Computed values

According to TASK, a Si vacancy near the SiO2/Si0.5Ge0.5(001) interface (Si0.5Ge0.5 strained to Si) (4.9 Å from interface 1 on the Si0.5Ge0.5 side, at a site with 2 Ge and 2 Si nearest neighbours) (remark: one site in one model; a nearby site is lower; a lower state of another sort isn't counted; a broken-symmetry spin state; the same calculation in HSE06 missed its lab check) has an energy of the 0/-1 transition level relative to the valence-band edge of Si0.5Ge0.5 of 0.03 eV.